Computed values

crystal  space group  case  functional  remark  result
Mo2CoRh5  Amm2  -  MACE-MPA-0 (machine-learned potential)  -  Voigt–Reuss–Hill shear modulus 141.2 GPa; polycrystalline Young's modulus (Hill) 364.2 GPa; highest Γ-point phonon frequency of the simulation cell 219.5 cm^-1; enthalpy of mixing ΔH_mix from the P63/mmc end members MoCo3 and MoRh3 16.56 meV/atom; polycrystalline Poisson's ratio ν (Hill average) 0.290; polycrystalline longitudinal elastic wave velocity v_l 6.471 km s⁻¹
Co3Ni  R-3m  (11-20) surface, 3.7 Å film  HSE03  -  N(E) within ~0.2 eV of E_F 0.185 states/eV per atom; spin polarization near E_F 15.30 %; maximum spin magnetic moment on a single atom 2.209 Bohr magnetons
PdNb2S2Se4  C2/m  -  r2SCAN+rVV10  -  E_form -0.90 eV per atom
CoPt3Ni3  R3m  (11-20) surface, 5.3 Å film  DFT-PBEsol  -  avg. NN distance r_NN 2.409 Å; geometric slab thickness excluding atomic radii 4.036 Å; shortest interatomic distance 2.307 Å
tetragonal BaAgIn6  P4/mmm, No. 123  Pd substituting for Ag, site fraction 1/4  BLYP  doubtful: it includes the strain energy of another functional's geometry  substitutional energy -0.85 eV
cubic Mg2NH  Fd-3m, No. 227  -  PET-MAD-S 1.6 (machine-learned potential)  -  E_form -0.64 eV per atom
monteponite (CdO)  -  Lu substituting for Cd, with 25% lutetium  DFT (LDA)  -  N(E) within ~0.4 eV of E_F 0.117 states/eV per atom
tetragonal BaInAlTe4  P4/nbm, No. 125  (1 0 1) slab, 8.1 Å thick film  DFT-r2SCAN  -  surface energy σ 0.44 J/m^2
tetragonal Mg3AuZn2  P4/mmm, No. 123  -  DFT-PBEsol  -  lowest optical-branch frequency at the BZ center (negative for an imaginary mode) 75.69 cm^-1
tetragonal ZnAs2  I4_122, No. 98  neutral As interstitial, 24-atom supercell, As-rich conditions  SevenNet-0 (machine-learned potential)  -  formation energy 0.61 eV
tetragonal V2Pt3  I4/mmm, No. 139  neutral antisite Pt on the vanadium sublattice, 25-atom simulation cell  r2SCAN+SOC  -  N(E) within ~0.4 eV of E_F 0.829 states/eV per atom
monoclinic HfVS2Se2  C2/m, No. 12  -  rVV10  -  lowest optical-branch frequency at the BZ center (negative for an imaginary mode) 51.05 cm^-1
MgSc2SnO6  -  (10-10) film, about 9 Å thick (on the ordered crystal's own axes)  DFT-HSE06  -  electron affinity χ 3.62 eV
La3Fe2B2N3  I4/mmm  -  PET-OMat-S (machine-learned potential)  -  volume per atom 14.3 Å3/atom
triclinic ordered Hf3.5Ti0.5Ru  P1, No. 1  -  DFT-PBEsol  -  E_form -0.27 eV per atom
monoclinic CaScAuSe3  P2_1/m, No. 11  K substituting for Ca, site fraction 1/4  DFT-PBEsol  -  substitutional energy 2.15 eV
triclinic ordered Hf0.25Ti0.75MoC2  P-1, No. 2  Si substituting for C (site 2 of 3), site fraction 1/24  TM  -  N(E) within ~0.4 eV of E_F 0.316 states/eV per atom
cubic V2WFe  Fm-3m, No. 225  -  MACE-MPA-0 (machine-learned potential)  -  lowest optical-branch frequency at the BZ center (negative for an imaginary mode) 199.5 cm^-1
tetragonal ordered In0.5Ga0.5P  P-4m2, No. 115  neutral P vacancy (site 4 of 4), 32-atom supercell, elemental reference states  r2SCAN+D3(BJ)-ATM  doubtful: the cell, or its vacuum, may be too small for this result  formation energy 3.47 eV
tetragonal Ba3MgAg2  P4/mmm, No. 123  (1 1 0) slab, 5.7 Å thick film  r2SCAN+SOC  doubtful: it includes the strain energy of another functional's geometry  surface energy σ 0.39 J/m^2
monoclinic Zn6SSe2Te3  Pm, No. 6  neutral Zn vacancy (site 3 of 6), 24-atom simulation cell  DFT (LDA)  doubtful: the moment doesn't fit the electron count, so bands are partly filled on this k-mesh  net spin magnetisation per cell 0.663 Bohr magnetons; maximum spin magnetic moment on a single atom 0.132 Bohr magnetons
Pb2SnSTe2  Cm  -  DFT-PBEsol  -  unit-cell parameter a 7.602 Å; length of lattice vector b 4.389 Å; unit-cell parameter c 10.73 Å; density ρ 7.607 g/cm³; avg. NN distance r_NN 3.058 Å; average nearest-neighbor distance around Te (CN = 6) 3.183 Å
Mo3RuCo2Si3  P3m1  -  r2SCAN+rVV10  -  N(E) within ~0.2 eV of E_F 0.593 states/eV per atom
orthorhombic Cu2HgSiS4  Pmn2_1, No. 31  Au substituting for Si, site fraction 1/4  rMS-RPBEl  doubtful: it includes the strain energy of another functional's geometry  substitutional energy 3.14 eV
monoclinic MnSb4Se7  C2/m, No. 12  -  r2SCAN+rVV10  not the ground state  maximum spin magnetic moment on a single atom 4.500 Bohr magnetons
RbBS3  P21/c  (001) surface, 5.6 Å film  DFT-HSE06  -  surface energy σ 0.22 J/m^2
tetragonal Hf4Ta3MoNb4  I4mm, No. 107  -  DFT-r2SCAN  -  computed band gap E_g 0.00 eV
ordered Cs0.8K0.2H  -  (11-20) surface slab, approximately 9 Å thick, indexed in the ordered unit cell, with Rb on the outermost Cs sites  DFT-PBEsol  -  distance between the outermost atomic planes 6.369 Å; nearest-neighbour separation between a substitutional atom and the host film 2.793 Å
orthorhombic ordered GaSe0.5S0.5  Pmn2_1, No. 31  As substituting for Se (site 1 of 2), site fraction 1/8  DD-RSH-CAM  -  computed maximum bandgap in the neighbourhood of the Fermi energy 1.298 eV; computed HOMO-LUMO gap 0.000 eV
monoclinic ordered In2S1.5Se1.5  Cm, No. 8  neutral In vacancy (site 3 of 4), 30-atom supercell, elemental reference states  r2SCAN+D4  doubtful: it includes the strain energy of another functional's geometry  formation energy 4.51 eV
rhombohedral InGa2B2As5  R3m, No. 160  Al substituting for B (site 2 of 2), site fraction 1/8  DFT-r2SCAN  -  unit-cell parameter a 3.860 Å; unit-cell parameter c 47.91 Å; ⟨d_NN⟩ (dopant site, 4-fold coordination) 2.471 Å; relative change in volume per atom 2.275 %
orthorhombic CoPTe  Pca2_1, No. 29  -  SevenNet-0 (machine-learned potential)  -  E_form -0.33 eV per atom